| formula | case | theory | remark | result |
|---|---|---|---|---|
| interstitial oxygen in low-density amorphous InGaZnO<sub>4</sub> (5.53 g/cm³) | at a site where it rests at charge 0 as a peroxide ion, with O bonded to Zn at 1.96 Å, In at 2.13 Å, and O bonded to In at 2.18 Å, In at 2.24 Å, In at 2.33 Å, Fermi level at the conduction band minimum, against ½O2 | DFT-HSE06 | a learned potential made the glass; not checked against measurements, and a related check on crystals missed; one site in one model | defect formation energy E^f[X^q] for q = 0 0.53 eV |
| (0001) surface of ruthenium, initially bare, with 1.3 chlorine atoms added per square nanometer | recoil ejection of Cl from the surface, kick along the outward normal to the Cl atom, which has 3 Cl-Ru bonds to the surface and is outermost, 0.76 nm² cell at 0 K | DFT-r2SCAN | this method missed its lab check on differences between elements' cohesive energies | vertical dissociation energy for removing a neutral chlorine atom at fixed geometry 3.90 eV |
| hydroxylated (101) face of α-cristobalite SiO<sub>2</sub> with 4.9 OH nm⁻² present as single silanols | band of the bend of OH bonded to Si (the lower in wavenumber of 2 such; one mode per cell) at the reacting site after the step O-SiH3* + H2O → O-SiH2(OH)* + H2 (earlier: SiH3(NiPr2) binds at O-H and loses NiPr2 as HNiPr2), 1.6 nm² cell | r2SCAN+rVV10 | such values missed their lab check in r2SCAN+rVV10; the product may have lower forms | harmonic frequency 1032 cm-1; harmonic frequency ω of the deuterated analog (D for H) 781 cm-1 |
| splitting of chemisorbed AlHBr<sub>2</sub> into adsorbed AlHBr and a bromine adatom on Al-terminated Al<sub>3</sub>Ti(110) | - | r2SCAN+rVV10//rev-vdW-DF2 | this method puts whole depositions too far uphill | Δ<sub>r</sub>E for separately adsorbed species 0.31 eV |
| N-incorporated SiO<sub>2</sub> on Si(001) | added S atom (bonded to 2 Si at 2.10 Å with an angle of 108°; 2.1 Å into the amorphous SiO2 from the interface) at an N dangling bond (backed by two Si) with S in place of the N (charge 0; 2.1 Å into the amorphous SiO2 from the interface) in a stack | HSE06 ΔSCF | atoms' shifts narrowly missed their lab check; one small model of the interface | S 2p3/2 binding energy relative to the Si valence band maximum, calibrated to one experimental peak 161.90 eV |
| NaCl-type lutetium monotelluride | r2SCAN structure | r2SCAN with spin–orbit coupling + Boltzmann transport with a constant mean free path | not checked against measurements; without dispersion, so weakly bound layers or chains may lie too far apart; the lattice has imaginary phonons at 295 K in one or more functionals | transverse orbital magnetoresistance Δρ/ρ at Bλ = 100 T nm (averaged over three axes) 0.54 %; transverse orbital magnetoresistance Δρ/ρ at Bλ = 1000 T nm (averaged over three axes) 13 %; longitudinal orbital magnetoresistance Δρ/ρ at Bℓ = 100 T nm, averaged over three axes 0.093 %; longitudinal orbital magnetoresistance Δρ/ρ at Bℓ = 1000 T nm, averaged over three axes 1.2 % |
| amorphous Ta2O5 with 4.7 OH per nm² | reaction [C6H5N]H* + Hf(NMe2)4 → [C6H5N]Hf(NMe2)3* + HNMe2 (Hf(NMe2)4 = tetrakis(dimethylamido)hafnium) at a full inhibitor layer of aniline (bound by aniline + OH* → C6H6N* + H2O; 3.9 per nm²), less one molecule per cell,, 1.27 nm² cell | optB88-vdW//r2SCAN+rVV10 | not checked against measurements; one patch of a glass that a learned potential made; the slab has a lower form | ΔE, separated reactants → adsorbed products -0.70 eV; overall energy change of reaction from isolated reactants to isolated products -0.31 eV |
| the gas-phase reaction CdMe2 → CdMe + Me | - | a collision-limit estimate on PBE0-D3(BJ) | not checked against measurements | upper limit of log10 k∞ (k∞ in s⁻¹) at 200 °C -9.9; upper limit of log10 k∞ (k∞ in s⁻¹) at 300 °C -5.0; upper limit of log10 k∞ (k∞ in s⁻¹) at 400 °C -1.6 |
| clean Mo(110) | reaction Mo(PhEt)2 → C16H19Mo* + H* (by C-H scission; Mo(PhEt)2 = bis(ethylbenzene)molybdenum) at a full inhibitor layer of 3-hexyne (bound by hexyne → C6H9* + ½ H2; 3.3 per nm²), 1.54 nm² cell, gas at 10 Pa | transition-state theory on optB88-vdW//r2SCAN+rVV10 | not checked against measurements; with estimated vibrations | Arrhenius activation energy of the surface reaction starting from the adsorbed state at 250 °C 1.92 eV; decadic logarithm of the rate coefficient in s⁻¹ for reaction out of the adsorbed state at 250 °C -6.1; lg(k<sub>rev</sub>/s⁻¹), T = 250 °C 5.1 |
| m-HfO<sub>2</sub>(001), clean surface | etch step *HfF3 + HF(g) → *HfF3-F + H (on 1 OH) (HF splitting its H-F bond; once the site has reacted with 3 HF), 1.06 nm² cell | r2SCAN+rVV10 | the surface is metastable, as it has a lower form | ZPE correction to the adsorption energy before reaction 0.08 eV; ZPE correction to the reaction energy (separated reactants → product) 0.14 eV |
| non-crystalline In–Ga–Zn oxide with [In]:[Ga]:[Zn] = 1:3:6 | O atom (neighbours Ga at 1.86 Å (which has 4 O), Ga at 1.98 Å (4 O), Zn at 2.06 Å (4 O), Zn at 2.08 Å (4 O); 3.01 Å from the defect) at an O vacancy (charge 0; the missing O was bonded to 2 Ga and 1 Zn; nearest metals Ga at 1.3 Å, Ga at 1.7 Å, Zn at 2.3 Å, Ga at 3.1 Å and Zn at 3.1 Å) | DFT-r2SCAN | such values missed their lab check; a learned potential made the glass | nuclear quadrupole coupling constant C_Q of ¹⁷O -3.31 MHz; EFG tensor asymmetry 0.24 |
| surface-fluorinated α-Al<sub>2</sub>O<sub>3</sub>(0001), 15.3 F nm⁻² | ligand transfer F* + Si(CH3)3(NMe2) → NMe2* + SiF(CH3)3, which hands NMe2 to a top Al atom (originally bonded to 3 O and 3 F), 1.37 nm² cell | HSE06-D3(BJ)//r2SCAN+rVV10 | r2SCAN+rVV10 missed its lab check on barriers; a higher saddle may lie on the way; a surface atom is also pulled from its site; the product has a lower form | overall barrier including desorption (largest rise from any state to a later one) 2.93 eV |
| layered hexagonal (held flat) GaN with B on 8.33% of the cation sites | clamped to the wurtzite phase's (0001) plane at +3% biaxial strain, one quasi-random Ga44B4N48 cell | DFT-r2SCAN | not checked against measurements | a-axis length 3.226 Å; c 4.952 Å |
| otherwise clean Si(001)-2×1, strained by −3.0% in its plane | reaction SiH2* → SiH* + H* (decomposition of an adsorbed fragment; the group's H moves to a surface Si atom that is two bonds from its site) bridging the two atoms of one dimer (Si and Si), 2.22 nm² cell | RPBE//r2SCAN+rVV10 | not checked against measurements | reaction energy to the product at the most stable site found 0.10 eV |
| dissociative ionization of gaseous ZnCl(OAc) into Zn(OAc) + Cl⁺ + 2 e⁻ by electron impact | - | r2SCAN-D4//ωB97X-D3(BJ) | not checked against measurements | reaction threshold energy from thermochemistry at 0 K 17.43 eV |
| gas-phase ion-pair formation e⁻ + Co(MeCp)2 → Co(MeCp)⁺ + MeCp⁻ + e⁻ | - | PBE0-D3(BJ)//ωB97X-D3(BJ) | not checked against measurements | reaction threshold energy from thermochemistry at 0 K 8.48 eV |